Calculated properties

| Compound | Symmetry | Case | Theory | Result |
|---|---|---|---|---|
| Mg-La-In compound Mg$_6$LaIn$_2$ | P4/mmm, No. 123 | Ga-on-In substitution (Ga$_{\mathrm{In}}$), site fraction 1/8 | HSE06 hybrid DFT | mean density of states in a window of roughly ±0.4 eV centred on E$_F$ 0.319 states/eV per atom |
| Zr$_3$SiO | Cmcm, No. 63 | Pb-on-Zr substitution (Pb$_{\mathrm{Zr}}$) (site 2 of 2), 5.56% Pb doping | HSE06 hybrid DFT | mean density of states in a window of roughly ±0.4 eV centred on E$_F$ 0.341 states/eV per atom |
| Sc-Ag-Cu compound Sc$_4$AgCu | P4/mmm, No. 123 | - | HSE06 hybrid DFT | mean density of states in a window of roughly ±0.4 eV centred on E$_F$ 0.755 states/eV per atom; spin polarization near the Fermi level 6.69 %; maximum atom-resolved spin moment 0.430 Bohr magnetons |
| Pt-Ni-Al compound PtNi$_5$Al$_6$ | Pmmm, No. 47 | neutral missing Al atom (V$_{\mathrm{Al}}$) (next to 6 Al and 8 Ni), simulation box of 24 atoms | r2SCAN meta-GGA | mean density of states in a window of roughly ±0.4 eV centred on E$_F$ 0.489 states/eV per atom |
| NiInSn | F-43m | - | DFT (PBEsol) | mean density of states in a window of roughly ±0.4 eV centred on E$_F$ 0.415 states/eV per atom; alloy formation enthalpy from the Fm$\bar{3}$m parent compounds NiSn$_2$ and NiIn$_2$ -30.04 meV atom⁻¹ |
| tantalum tungsten telluride Ta$_4$WTe$_{10}$ | Cm, No. 8 | - | rVV10 | mean density of states in a window of roughly ±0.4 eV centred on E$_F$ 0.631 states/eV per atom |
| nickel zinc antimonide Ni$_{12}$ZnSb$_3$ | P4/mmm, No. 123 | Ag-on-Ni substitution (Ag$_{\mathrm{Ni}}$) (site 3 of 5), 8.33% Ag doping | TM | mean density of states in a window of roughly ±0.4 eV centred on E$_F$ 0.786 states/eV per atom |
| Ta-Nb-Co-Al compound TaNbCo$_8$Al$_2$ | P3m1, No. 156 | neutral missing Co atom (V$_{\mathrm{Co}}$) (site 2 of 4), simulation box of 36 atoms | r2SCAN meta-GGA | mean density of states in a window of roughly ±0.4 eV centred on E$_F$ 0.951 states/eV per atom; spin polarization near the Fermi level -31.44 %; net spin magnetisation per cell 35.49 Bohr magnetons; maximum atom-resolved spin moment 1.844 Bohr magnetons |
| yttrium aluminum silicide YAlSi | P31m, No. 157 | neutral interstitial B atom (B$_{\mathrm{i}}$), simulation box of 27 atoms | DFT (PBEsol) | mean density of states in a window of roughly ±0.4 eV centred on E$_F$ 0.384 states/eV per atom |
| scandium hafnium nitride ScHf$_4$N$_4$ | I4/m, No. 87 | neutral missing N atom (V$_{\mathrm{N}}$), simulation box of 36 atoms | HSEsol | mean density of states in a window of roughly ±0.4 eV centred on E$_F$ 0.310 states/eV per atom |
| ordered Hf$_{0.5}$Zr$_{0.5}$Ag | P4mm, No. 99 | Nb-on-Zr substitution (Nb$_{\mathrm{Zr}}$), 25% Nb doping | WC | mean density of states in a window of roughly ±0.4 eV centred on E$_F$ 0.551 states/eV per atom |
| Ti$_5$Nb$_2$C$_6$N | P1, No. 1 | neutral N antisite on the C site (N$_{\mathrm{C}}$) (site 4 of 6), simulation box of 28 atoms | r2SCAN+rVV10 | mean density of states in a window of roughly ±0.4 eV centred on E$_F$ 0.290 states/eV per atom |
| Sc2CoAl3 | P63/mmc | - | r2SCAN+rVV10 | mean density of states in a window of roughly ±0.4 eV centred on E$_F$ 0.632 states/eV per atom |
| ordered PtSe$_{1.4}$Te$_{0.6}$ | Cm, No. 8 | neutral Se self-interstitial (Se$_{\mathrm{i}}$), simulation box of 45 atoms | rVV10 | mean density of states in a window of roughly ±0.4 eV centred on E$_F$ 0.354 states/eV per atom |
| Pd-Au-Cu-In compound PdAu$_3$Cu$_2$In$_3$ | P$\bar{6}$2m, No. 189 | neutral Cu self-interstitial (Cu$_{\mathrm{i}}$), simulation box of 27 atoms | WC | mean density of states in a window of roughly ±0.4 eV centred on E$_F$ 0.320 states/eV per atom |
| Mg-Zr compound MgZr$_3$ | P4/mmm, No. 123 | neutral missing Zr atom (V$_{\mathrm{Zr}}$) (next to 4 Mg and 8 Zr), simulation box of 36 atoms | rSCAN | mean density of states in a window of roughly ±0.4 eV centred on E$_F$ 0.947 states/eV per atom |